Simulation summary

Measurements on CuZn (Pm-3m) find a = 2.94 Å (β', B2, phase below 450 °C) and a density of 8.32 g/cm³ (zhanghengite, calculated from X-ray cell). Within GGA-PBE, beta-brass (CuZn) (Pm-3m) is found to have a lattice parameter a of 2.959 Å, a calculated density of 8.261 g/cc, a mean nearest-neighbour (NN) spacing of 2.563 Å, a minimum distance from Zn to its nearest neighbors of 2.563 Å and a distance from Zn to its farthest first-shell neighbor of 2.563 Å.
Within r²SCAN, Ti2CSi (Pmc21) is found to have a lattice parameter a of 3.179 Å, a unit-cell parameter b of 4.707 Å, a unit cell dimension c of 6.317 Å, a calculated density of 4.773 g/cc and a mean nearest-neighbour (NN) spacing of 2.199 Å.
ordered Si2.5Ge0.5C2 (Cm, no. 8) (uniaxially strained by -0.5% along [100]) was studied in GGA-PBEsol, where its lattice parameter a equals 10.73 Å, its unit-cell parameter b equals 3.161 Å, its unit cell dimension c equals 8.022 Å, its calculated density equals 3.638 g/cc, its mean nearest-neighbour (NN) spacing equals 1.939 Å and its minimum distance from Si to its nearest neighbors equals 1.884 Å.
Nb6CP5 (P2/m, no. 10) was studied in GGA-PBEsol, where its lattice parameter a equals 6.108 Å, its unit-cell parameter b equals 3.409 Å, its unit cell dimension c equals 8.726 Å, its calculated density equals 6.622 g/cc, its mean nearest-neighbour (NN) spacing equals 2.369 Å and its conventional unit-cell parameter β equals 90.89 degrees.